First-principles data

* GeSiO4 (space group I-4): RPBE (remark: doubtful) directional harmonic mean hole mass ⟨1/mh*⟩⁻¹ 5.590 mₑ